At the r²SCAN+rVV10 level, monoclinic LiBiTiO4 [P2/c, No. 13] shows a formation enthalpy of -2.44 eV/atom. According to r²SCAN+rVV10, tetragonal HfSb2 [I4/mcm, No. 140] has a modulus of rigidity of 53 GPa and a Young modulus of 135 GPa.